First-principles data

## Mg2HgSe3 [No. 9]
r²SCAN+rVV10 results
crystal density: 4.99 g/cm3
energy above the lowest-energy combination of other phases: 33 meV atom⁻¹
crystal binding energy relative to isolated atoms: 3.11 eV atom⁻¹

## PdSi7O16 [C2]
r2SCAN results
crystal density: 2.56 g/cm3
energy above the lowest-energy combination of other phases: 164 meV atom⁻¹
crystal binding energy relative to isolated atoms: 5.96 eV atom⁻¹

## GeSiTe3 [P-1]
r²SCAN+rVV10 results
crystal density: 4.59 g/cm3
energy above the lowest-energy combination of other phases: 45 meV atom⁻¹
crystal binding energy relative to isolated atoms: 3.31 eV atom⁻¹

## Hf4In2CN [No. 164]
r2SCAN results
crystal density: 11.73 g/cm3
energy above the lowest-energy combination of other phases: 3 meV atom⁻¹
crystal binding energy relative to isolated atoms: 6.31 eV atom⁻¹
density of states at the Fermi energy: 0.39 per eV per atom